First-principles data

FePdPt [No. 156] by GGA-PBE (remark: not the ground state) → volume 14.5 Å³ per atom
SSeW [No. 187] by PBE+D3(BJ) → volume 18.5 Å³ per atom